Calculated properties

We ran r²SCAN+rVV10 on Ni8Ge2B3 (space group Pmmn) and found that its theoretical density is 8.47 g/cm^3, its energy above the convex hull of competing phases is -22 meV per atom, its crystal binding energy relative to isolated atoms is 5.42 eV per atom and its Fermi-level density of states is 0.24 per eV per atom.
We ran DFT (r2SCAN) on Sr2Ca2Sb2O (space group I4/mmm) and found that its theoretical density is 4.40 g/cm^3, its energy above the convex hull of competing phases is -60 meV per atom and its crystal binding energy relative to isolated atoms is 4.14 eV per atom.
We ran DFT (r2SCAN) on hollandite-type KMn6O12 (space group I4/m) and found that its theoretical density is 4.53 g/cm^3, its energy above the convex hull of competing phases is -9 meV per atom and its crystal binding energy relative to isolated atoms is 4.95 eV per atom.
We ran DFT (r2SCAN) on LaNi2Si2 (space group P4/nmm) and found that its theoretical density is 6.45 g/cm^3, its energy above the convex hull of competing phases is -7 meV per atom, its crystal binding energy relative to isolated atoms is 5.29 eV per atom and its Fermi-level density of states is 0.64 per eV per atom.
We ran DFT-PBEsol on Ti3NbIn2C2 (space group P3m1) and found that its theoretical density is 6.87 g/cm^3, its energy above the convex hull of competing phases is -1 meV per atom and its Fermi-level density of states is 0.31 per eV per atom.
We ran DFT (LDA) on SrGa3Ge (space group I4mm) and found that its theoretical density is 6.04 g/cm^3, its energy above the convex hull of competing phases is 30 meV per atom and its Fermi-level density of states is 0.25 per eV per atom.
We ran DFT (r2SCAN) on YTi2N3 (space group P-3m1) and found that its theoretical density is 5.71 g/cm^3, its energy above the convex hull of competing phases is 106 meV per atom and its Fermi-level density of states is 0.34 per eV per atom.
When MgCdSe2 (space group Pna21) is calculated with DFT (r2SCAN), the theoretical density is 4.44 g/cm^3 and the crystal binding energy relative to isolated atoms is 3.08 eV per atom.
When FeB-type YCu (space group Pnma) is calculated with DFT (r2SCAN), the theoretical density is 5.89 g/cm^3, the energy above the convex hull of competing phases is -39 meV per atom, the crystal binding energy relative to isolated atoms is 4.25 eV per atom and the Fermi-level density of states is 0.63 per eV per atom.
In experiments on WB (I41/amd), the density is 15.2 g/cm³ (298 K) and the cohesive energy is 7.73 eV per atom (tetragonal, atomization energy from thermochemical data at 298 K). When α-WB (space group I41/amd) is calculated with DFT (r2SCAN), the theoretical density is 15.64 g/cm^3, the energy above the convex hull of competing phases is -59 meV per atom, the crystal binding energy relative to isolated atoms is 7.45 eV per atom and the Fermi-level density of states is 0.28 per eV per atom.
We ran r²SCAN+rVV10 on Cu2InAlSe2S2 (space group P1) and found that its theoretical density is 4.84 g/cm^3, its energy above the convex hull of competing phases is 41 meV per atom and its crystal binding energy relative to isolated atoms is 3.99 eV per atom.
When CdZn2O3 (space group Cc) is calculated with DFT (r2SCAN), the theoretical density is 6.15 g/cm^3, the energy above the convex hull of competing phases is 47 meV per atom and the crystal binding energy relative to isolated atoms is 3.55 eV per atom.
When ScTeBr (space group Pmmn) is calculated with DFT (r2SCAN), the theoretical density is 4.40 g/cm^3, the energy above the convex hull of competing phases is 19 meV per atom and the crystal binding energy relative to isolated atoms is 4.20 eV per atom.
We ran DFT (r2SCAN) on FeCoB2 (space group Pmc21) and found that its theoretical density is 7.27 g/cm^3, its energy above the convex hull of competing phases is 41 meV per atom, its crystal binding energy relative to isolated atoms is 5.66 eV per atom and its Fermi-level density of states is 0.32 per eV per atom.
We ran r²SCAN+rVV10 on Mg2RuSi2 (space group C2/m) and found that its theoretical density is 4.09 g/cm^3, its energy above the convex hull of competing phases is 34 meV per atom, its crystal binding energy relative to isolated atoms is 4.36 eV per atom and its Fermi-level density of states is 0.36 per eV per atom.
We ran DFT (r2SCAN) on DyCu3Mn4O12 (space group Im-3) and found that its theoretical density is 6.72 g/cm^3, its energy above the convex hull of competing phases is 3 meV per atom and its Fermi-level density of states is 0.20 per eV per atom.